Computed values

crystal	space group	functional	density of states N(E) averaged over approximately E$_F$ ± 0.4 eV [states/eV per atom]
AlPt$_2$Y$_3$Mg$_3$	P31m, no. 157	HSE06	0.580